Simulation summary

formula	space group	case	theory	conductivity mass with 10²⁰ electrons per cm³ at 600 K [mₑ]	complexity factor with 10²⁰ electrons per cm³ at 600 K	peak power factor with electrons at 600 K for 10 fs along the best axis [μW/(cm K²)]	conductivity mass with 10²⁰ holes per cm³ at 600 K [mₑ]	complexity factor with 10²⁰ holes per cm³ at 600 K	peak power factor with holes at 600 K for 10 fs along the best axis [μW/(cm K²)]
orthorhombic AuKTe	Pmma, No. 51	temperature: 600, doping: 20	DFT (r2SCAN)	0.45	1.6	25.4	0.43	5.3	83.8